Calculated properties

VSbO4Se (P2) by r2SCAN+U+rVV10 (remark: the magnetic order is undecided) -> largest site-resolved magnetic moment 1.52 μ_B, magnetisation μ0M 0.14 T, energy of the lowest non-ferromagnetic order relative to the ferromagnetic state -7 meV per magnetic atom
Bi₃NiO₆ (P-1, no. 2) by r2SCAN+U+rVV10 -> largest site-resolved magnetic moment 1.68 μ_B, magnetisation μ0M 0.00 T, energy of the lowest non-ferromagnetic order relative to the ferromagnetic state -16 meV per magnetic atom
TlFeO(CO₃) (P2₁/c, no. 14) by r2SCAN+U -> largest site-resolved magnetic moment 3.82 μ_B, energy of the lowest non-ferromagnetic order relative to the ferromagnetic state -193 meV per magnetic atom
Ag₂CuPO₄ (P2₁, no. 4) by r2SCAN+rVV10 (remark: the magnetic order is undecided) -> largest site-resolved magnetic moment 0.63 μ_B, magnetisation μ0M 0.11 T, Fermi-level spin polarization magnitude 81 %, energy of the lowest non-ferromagnetic order relative to the ferromagnetic state 0.0 meV per magnetic atom
Cu₂FeAlO₄ (P-3m1, no. 164) by r2SCAN+U -> largest site-resolved magnetic moment 3.97 μ_B, magnetisation μ0M 0.00 T, energy of the lowest non-ferromagnetic order relative to the ferromagnetic state -3 meV per magnetic atom
Fe5B12N12S5 (C2/m) by DFT-r2SCAN -> largest site-resolved magnetic moment 2.76 μ_B, magnetisation μ0M 0.00 T, energy of the lowest non-ferromagnetic order relative to the ferromagnetic state -354 meV per magnetic atom
Cu₃O₄ (P-1, no. 2) by DFT-r2SCAN (remark: the magnetic order is undecided) -> largest site-resolved magnetic moment 0.35 μ_B, magnetisation μ0M 0.14 T, Fermi-level spin polarization magnitude 63 %, energy of the lowest non-ferromagnetic order relative to the ferromagnetic state 0.0 meV per magnetic atom
Al₂WTe₄ (P422, no. 89) by r2SCAN+rVV10 -> largest site-resolved magnetic moment 0.67 μ_B, magnetisation μ0M 0.00 T, energy of the lowest non-ferromagnetic order relative to the ferromagnetic state -43.1 meV per magnetic atom
Mn₂HfSe₄ (P2/c, no. 13) by r2SCAN+rVV10 -> largest site-resolved magnetic moment 4.30 μ_B, magnetisation μ0M 0.00 T, energy of the lowest non-ferromagnetic order relative to the ferromagnetic state -131 meV per magnetic atom
SrNiC (Cmce, no. 64) by DFT-r2SCAN (remark: the magnetic order is undecided) -> largest site-resolved magnetic moment 0.11 μ_B, magnetisation μ0M 0.00 T, Fermi-level spin polarization magnitude 0.00 %, energy of the lowest non-ferromagnetic order relative to the ferromagnetic state 0.0 meV per magnetic atom
Fe₂AlCrO₆ (Pna2₁, no. 33) by r2SCAN+U -> largest site-resolved magnetic moment 3.85 μ_B, magnetisation μ0M 0.00 T, energy of the lowest non-ferromagnetic order relative to the ferromagnetic state -144 meV per magnetic atom
SrCuMn₂O₅ (Pbcn, no. 60) by r2SCAN+U -> largest site-resolved magnetic moment 3.35 μ_B, magnetisation μ0M 0.80 T, energy of the lowest non-ferromagnetic order relative to the ferromagnetic state -49 meV per magnetic atom
Zr₂VFe₃ (P6₃/mmc, no. 194) by DFT-PBEsol -> largest site-resolved magnetic moment 1.13 μ_B, magnetisation μ0M 0.00 T, Fermi-level spin polarization magnitude 0.00 %, energy of the lowest non-ferromagnetic order relative to the ferromagnetic state -8 meV per magnetic atom
KLiLa₅MoTc₄O₁₈ (Pc, no. 7) by DFT-HSE06 (remark: the magnetic order is undecided) -> largest site-resolved magnetic moment 1.63 μ_B, magnetisation μ0M 0.09 T, energy of the lowest non-ferromagnetic order relative to the ferromagnetic state -177 meV per magnetic atom
SnNbSe4 (P3m1) by r2SCAN+rVV10 (remark: the magnetic order is undecided) -> largest site-resolved magnetic moment 0.61 μ_B, magnetisation μ0M 0.07 T, Fermi-level spin polarization magnitude 70 %, energy of the lowest non-ferromagnetic order relative to the ferromagnetic state 0.0 meV per magnetic atom
TiNb₄Te₈ (P6₃/mmc, no. 194) by DFT-PBEsol (remark: the magnetic order is undecided) -> largest site-resolved magnetic moment 0.23 μ_B, magnetisation μ0M 0.01 T, Fermi-level spin polarization magnitude 68 %, energy of the lowest non-ferromagnetic order relative to the ferromagnetic state 1 meV per magnetic atom
BaMn₃FeF₁₁ (C2, no. 5) by DFT-r2SCAN -> largest site-resolved magnetic moment 4.23 μ_B, magnetisation μ0M 0.00 T, energy of the lowest non-ferromagnetic order relative to the ferromagnetic state -73 meV per magnetic atom
NaCaGd₂Y₃O₅Br₂Cl₄ (Cm, no. 8) by DFT-r2SCAN -> largest site-resolved magnetic moment 6.88 μ_B, magnetisation μ0M 0.00 T, energy of the lowest non-ferromagnetic order relative to the ferromagnetic state -39 meV per magnetic atom
Ti2Ni4P3 (Pm) by r2SCAN+rVV10 (remark: the magnetic order is undecided) -> largest site-resolved magnetic moment 0.18 μ_B, magnetisation μ0M 0.03 T, Fermi-level spin polarization magnitude 7 %
CuGa₃Cr₈Se₁₆ (P-4m2, no. 115) by DFT-r2SCAN -> largest site-resolved magnetic moment 3.09 μ_B, magnetisation μ0M 0.50 T, Fermi-level spin polarization magnitude 77 %, energy of the lowest non-ferromagnetic order relative to the ferromagnetic state 32 meV per magnetic atom
Fe₃AlO₆ (Ia-3, no. 206) by r2SCAN+U -> largest site-resolved magnetic moment 3.96 μ_B, magnetisation μ0M 0.00 T, energy of the lowest non-ferromagnetic order relative to the ferromagnetic state -73 meV per magnetic atom
Fe3Zn3As4 (Im-3m) by r2SCAN+rVV10 -> largest site-resolved magnetic moment 2.01 μ_B, magnetisation μ0M 0.00 T, Fermi-level spin polarization magnitude 0.00 %, energy of the lowest non-ferromagnetic order relative to the ferromagnetic state -107 meV per magnetic atom
ZnMn2SiS5 (C2221) by r2SCAN+rVV10 -> largest site-resolved magnetic moment 4.16 μ_B, magnetisation μ0M 0.00 T, energy of the lowest non-ferromagnetic order relative to the ferromagnetic state -91 meV per magnetic atom
AgTiO₂ (Pmmn, no. 59) by r2SCAN+U -> largest site-resolved magnetic moment 0.14 μ_B, magnetisation μ0M 0.00 T, Fermi-level spin polarization magnitude 16 %, energy of the lowest non-ferromagnetic order relative to the ferromagnetic state 14 meV per magnetic atom
AgNiPS4 (Pna21) by r2SCAN+rVV10 -> largest site-resolved magnetic moment 1.33 μ_B, magnetisation μ0M 0.00 T, energy of the lowest non-ferromagnetic order relative to the ferromagnetic state -32.7 meV per magnetic atom
TlCu₃O₆ (Cmmm, no. 65) by r2SCAN+U -> largest site-resolved magnetic moment 0.93 μ_B, magnetisation μ0M 0.00 T, energy of the lowest non-ferromagnetic order relative to the ferromagnetic state -26 meV per magnetic atom
NiIn2GeO6 (P1) by r2SCAN+U (remark: the magnetic order is undecided) -> largest site-resolved magnetic moment 1.71 μ_B, magnetisation μ0M 0.10 T, energy of the lowest non-ferromagnetic order relative to the ferromagnetic state -2 meV per magnetic atom
Mg₃VO₄ (P2/c, no. 13) by DFT-HSE06 -> largest site-resolved magnetic moment 2.19 μ_B, magnetisation μ0M 0.00 T, energy of the lowest non-ferromagnetic order relative to the ferromagnetic state -151 meV per magnetic atom
Ni₃Cu₃Te (P3, no. 143) by DFT-r2SCAN (remark: the magnetic order is undecided) -> largest site-resolved magnetic moment 0.58 μ_B, magnetisation μ0M 0.00 T, Fermi-level spin polarization magnitude 0.00 %, energy of the lowest non-ferromagnetic order relative to the ferromagnetic state -3 meV per magnetic atom
MnZrSe₃ (Fddd, no. 70) by r2SCAN+rVV10 -> largest site-resolved magnetic moment 4.32 μ_B, magnetisation μ0M 0.00 T, energy of the lowest non-ferromagnetic order relative to the ferromagnetic state -42 meV per magnetic atom
Mn₃SiSe₅ (P-1, no. 2) by r2SCAN+rVV10 -> largest site-resolved magnetic moment 4.35 μ_B, magnetisation μ0M 0.00 T, energy of the lowest non-ferromagnetic order relative to the ferromagnetic state -137 meV per magnetic atom
NbFeGe (Pnma, no. 62) by DFT-r2SCAN -> largest site-resolved magnetic moment 2.62 μ_B, magnetisation μ0M 0.00 T, Fermi-level spin polarization magnitude 0.00 %, energy of the lowest non-ferromagnetic order relative to the ferromagnetic state -37 meV per magnetic atom